Computed values

Calculations on an O atom (neighbours Zn at 1.96 Å (which has 4 O), Zn at 2.06 Å (4 O), In at 2.11 Å (6 O), In at 2.13 Å (5 O)) in amorphous In-Ga-Zn oxide (In:Ga:Zn = 3:1:2) (defect-free, quenched sample 4, 1 eV broadening, energy scale calibrated to ZnO's measured peak) with r2SCAN with a full core hole (remark: not checked against measurements; a learned potential made the glass) yield a maximum cross-section σ_max of the 1st of 3 O K-edge absorption peaks of 1.21 Mb, an O K-edge XAS peak cross-section (peak 2 of 3) of 0.67 Mb and an O K-edge NEXAFS cross section at the 3rd of 3 maxima of 0.48 Mb.
Calculations on an O atom (of a hydroxyl; neighbours Zn at 1.99 Å (which has 4 O), Zn at 2.03 Å (4 O), Zn at 2.09 Å (4 O); H at 0.967 Å; 0.97 Å from the defect) at interstitial H (charge +1; as a hydroxyl; nearest metals Zn at 2.5 Å, Zn at 2.5 Å, Zn at 2.5 Å, Ga at 3.2 Å and Ga at 3.2 Å) in amorphous In-Ga-Zn-O (In:Ga:Zn = 1:2:1) (spectrum broadened by 1 eV, photon energies calibrated using the experimental ZnO peak) with r2SCAN with half a core hole (remark: not checked against measurements; a learned potential made the glass) yield a maximum cross-section σ_max of the 1st of 2 O K-edge absorption peaks of 1.44 Mb and an O K-edge XAS peak cross-section (peak 2 of 2) of 0.70 Mb.
With LAK with a full core hole on r2SCAN geometries, we obtain for an O atom (neighbours Ga at 1.83 Å (which has 4 O), Ga at 1.92 Å (5 O), Ga at 1.93 Å (4 O)) in a-Ga2O3 (quenched structure 2, no defects, broadening of 1 eV, energy axis shifted so the ZnO peak matches experiment) (remark: not checked against measurements; a learned potential made the glass) a maximum cross-section σ_max of the 1st of 4 O K-edge absorption peaks of 1.16 Mb, an O K-edge XAS peak cross-section (peak 2 of 4) of 0.82 Mb, an O K-edge NEXAFS cross section at the 3rd of 4 maxima of 0.99 Mb and a cross section at the 4th of 4 maxima in the O K-edge XANES of 0.52 Mb.
With r2SCAN with half a core hole, we obtain for an O atom (neighbours Ga at 1.86 Å (which has 4 O), Ga at 1.88 Å (4 O), In at 2.20 Å (5 O); 2.41 Å from the defect) at an O vacancy (charge +2; the missing O was bonded to 2 Ga and 1 Zn; nearest metals Ga at 1.6 Å, Zn at 1.9 Å, Zn at 2.5 Å, Ga at 2.8 Å and Zn at 3.1 Å) in a-InGaZnO4 (spectrum broadened by 1 eV, photon energies calibrated using the experimental ZnO peak) (remark: not checked against measurements; a learned potential made the glass; includes a lasting rearrangement of the glass) a maximum cross-section σ_max of the 1st of 3 O K-edge absorption peaks of 0.99 Mb, an O K-edge XAS peak cross-section (peak 2 of 3) of 1.15 Mb and an O K-edge NEXAFS cross section at the 3rd of 3 maxima of 0.58 Mb.